Computed values

Formula & Symmetry & System & Method & Remark & Result \\
\hline
zircon-type HfO4Si & - & P–vacancy defect pair (P_Si–V_O), most stable configuration of each charge state & HSE06 & not checked against measurements & formation energy relative to the unstrained crystal at -1.5% hydrostatic volume strain, charge -1, Fermi energy at the valence band edge 20 meV; formation energy relative to the unstrained crystal at +1.5% hydrostatic volume strain, charge -1, Fermi energy at the valence band edge -46 meV; E_form(ε_biax = -2%) − E_form(ε_biax = 0), (001) plane, q = -1, E_F = E_V -51 meV; E_form(ε = -1%) − E_form(ε = 0), uniaxial σ ∥ [100], q = -1, E_F = E_V, lowest-energy orientation -3 meV; E_form(ε = +1%) − E_form(ε = 0), uniaxial σ ∥ [100], q = -1, E_F = E_V, lowest-energy orientation -20 meV \\
TiN(111) with a mixed O/OH termination (O:OH = 2:1) filling all sites of the next N layer & - & O atom (in O2; bonded to O, and to Ti of the surface; one of 2 alike) of reacted O3 (split into O (on Ti) and O2 (on Ti)), at a coverage of 1.08/nm² & r²SCAN on r²SCAN+rVV10 geometries & an idealized termination; other products may be lower & Q_Bader of O (ground state) -0.53 e; Bader charge on O in the core-hole state, including the charge of the hole -0.38 e; increase in the adsorbate's Bader electron population with the core hole (an overestimate of the charge transfer) 0.79; spread of the O 1s initial-state shifts across like atoms (highest minus lowest) 0.14 eV \\
amorphous InGaZnO4 of low density (5.53 g/cm³) & - & O atom (neighbours Ga at 1.81 Å (which has 4 O), Zn at 1.99 Å (4 O), In at 2.06 Å (4 O); 1.8 Å from the defect) at an O vacancy (charge +2; the missing O was bonded to 3 In and 1 Ga; nearest metals Ga at 2.1 Å, In at 2.4 Å, In at 2.4 Å, In at 2.6 Å and In at 3.1 Å), 1 eV broadening, energy scale calibrated to ZnO's measured peak & LAK with a full core hole on r²SCAN geometries & not checked against measurements; a learned potential made the glass & O K-edge XAS peak cross-section (1st of 2 peaks) 1.08 Mb; O K-edge absorption cross section at the 2nd of 2 peaks 0.44 Mb \\
V + Bi system (two neutral atoms in free space) & - & classical trajectories on the repulsive branch of the lowest potential curve found, at the stated c.m. energy & scalar-relativistic MP2 & not checked against measurements; less sure, as one determinant describes the pair poorly & momentum-transfer cross section at 100 eV 5.00 Å²; momentum-transfer cross section at 300 eV 3.08 Å²; momentum-transfer cross section at 1000 eV 1.66 Å²; momentum-transfer cross section at 3000 eV 0.891 Å² \\
wurtzite ZnO & P63mc & N on O's site, charge 0, spin 1/2, about Cs symmetry, nucleus: Zn with 1 N at 1.96 Å and 3 O at 1.97 to 1.99 Å, 1.96 Å from the atom with the most spin & r²SCAN on HSE06 geometries & its structure isn't quite that of the measured centre; the isotropic part lacks core polarization & isotropic part of the zinc-67 hyperfine coupling -17.4 MHz; axial hyperfine parameter b(⁶⁷Zn) (where A∥ = a + 2b) 4.92 MHz \\
non-crystalline In–Ga–Zn oxide with [In]:[Ga]:[Zn] = 4:1:1 & - & O atom (bonded to 2 In, 1 Ga and 1 Zn; 2.79 Å from the defect) at an O vacancy (charge 0; the missing O was bonded to 3 In and 1 Ga; nearest metals Ga at 1.5 Å, In at 1.8 Å, In at 2.3 Å, In at 2.8 Å and In at 3.8 Å) & LAK on r²SCAN geometries & such values missed their lab check; a learned potential made the glass; the sign means little, as η is near 1 & ¹⁷O C_Q 2.08 MHz \\
gaseous RhOBr2⁺ & - & triplet, cation of: dibromooxorhodium & r²SCAN-D4//ωB97X-D3(BJ) & the singlet is spin-contaminated, so the true gap is probably about twice this & E_el(S = 0) − E_el(S = 1) 0.06 eV \\
unsupported (001) nanosheet comprising 6 cationic layers of t-Hf0.5Zr0.5O2 (P42/nmc) & - & hkl for a 3.6 × 3.6 × 5.2 Å cell, Hf/Zr planes alternating, 1 × (O → 2 Cl) per face per 26 Å² & r²SCAN+rVV10 & not checked against measurements; the film left that phase as it relaxed, and what it became depends on the search & surface excess stress per side of the slab, parallel to the 5.06 Å cell axis (negative if compressive) -11.88 N/m; surface excess stress per side of the slab, at right angles to the 5.06 Å cell axis (negative if compressive) -4.76 N/m; unsigned excess shear stress τ per film face along the cell's 5.06 Å side 1.55 N/m \\
Al2O3/Al0.25Ga0.75N(0001) interface & - & Al atom (bonded to 4 O at 1.73 to 1.80 Å; 2.5 Å from the defect's centre; 4.2 Å into the amorphous Al2O3 from the interface at the N face (000-1) of Al0.25Ga0.75N) at an O vacancy (charge +2; 3.2 Å into the amorphous Al2O3 from the interface at the N face (000-1) of Al0.25Ga0.75N) in a stack & r²SCAN ΔSCF on HSE06 geometries & atoms' shifts narrowly missed their lab check; one small model of the interface; the glass has partly ordered; includes a wider rearrangement of the stack; atoms move off their sites; the frozen core made Al's shifts 12% off in test molecules; includes this model's interface dipole & E_B(Al 2p) − ⟨E_B⟩(Al 2p inside defect-free Al0.25Ga0.75N) 2.03 eV \\
amorphous indium-zinc oxide (5:1 In:Zn) & - & In atom (neighbours O at 2.09, 2.13, 2.18, 2.18 and 2.18 Å; H at 1.87 Å; nearest metal In at 3.13 Å; 1.87 Å from the defect) at an O vacancy holding one H (charge -1; as H on metal; the missing O was bonded to 3 In; nearest metals In at 1.9 Å, In at 2.0 Å, In at 2.4 Å, In at 2.7 Å and Zn at 4.0 Å) & r²SCAN & such values missed their lab check, which had only other elements; a learned potential made the glass; the structure isn't a minimum in HSE06; it may ionize in a larger cell; metals trap two of the electrons, and in HSE06 such forms are almost never as stable as charge +1 & quadrupole coupling constant C_Q of ¹¹⁵In 152 MHz; η_Q 0.78 \\
splitting of a free SnHI molecule into neutral SnH and I fragments & - & - & r²SCAN-D4//ωB97X-D3(BJ) & not checked against measurements & dissociation energy at 0 K 2.73 eV \\
HF adsorbed on C49 TiSi2(021) with Si termination (a < c < b setting) & - & - & detailed balance with unit sticking on optB88-vdW//rev-vdW-DF2 & the same calculation in rev-vdW-DF2 missed its lab check on binding energies & log10(k_d/s⁻¹) for desorption at 200 °C 11.5; log10(k_d/s⁻¹) for desorption at 300 °C 11.9; log10(k_d/s⁻¹) for desorption at 400 °C 12.1 \\
aqueous [Cu(H3SiO4)(H2O)5]⁺ & - & octahedral, doublet, ligand bound by 1 O, protonated at O ×3; ligand, in any protonation state: silicate & ωB97M-V/SMD//B3LYP-D4 with no outer waters & - & Cu–ligand Wiberg bond order (O donor) 0.28; lowest Cu–H2O bond order (Wiberg) 0.07; maximum Cu–OH₂ Wiberg bond index 0.17 \\
amorphous In-Ga oxide (In:Ga = 2:1) & - & O atom (bonded to 2 In and 2 Ga; 3.41 Å from the defect) at an O vacancy holding one H (charge +1; as H on metal; the missing O was bonded to 2 In and 1 Ga; nearest metals In at 2.0 Å, In at 2.1 Å, Ga at 2.8 Å, In at 3.1 Å and Ga at 3.2 Å) & r²SCAN & not checked against measurements; a learned potential made the glass; includes a lasting rearrangement of the glass; without the cell's charged background, about 0.2 eV higher per unit of positive charge; with the core hole its sign may differ & initial-state O 1s binding energy relative to the average for oxygen in the defect-free film 0.02 eV; change in the atom's initial-state O 1s binding energy on introducing the defect -0.03 eV \\
non-crystalline In–Ga–Zn oxide with [In]:[Ga]:[Zn] = 1:3:2 & - & Ga atom (bonded to 4 O at 1.82 to 1.84 Å), pristine, quenched model 5 & r²SCAN with semicore states & such values missed their lab check; a learned potential made the glass & gallium-71 quadrupolar coupling C_Q 6.9 MHz \\
monoclinic Ga2O3 & - & N–H defect pair (N_O–H_i), most stable configuration of each charge state & HSE06 & the pair may not be bound; not checked against measurements & relaxation volume at charge +2, Fermi level at the top of the valence band 5.8 Å3; V_rel (q = +2, E_F = CBM) 20.7 Å3; dΔE_f/dε for (001) in-plane biaxial strain (positive in tension), q = +2, ε_F = 0 at the VBM -240 meV/%; formation energy strain slope, uniaxial tension ∥ [100], q = +2, E_F − E_VBM = 0 -116 meV/% \\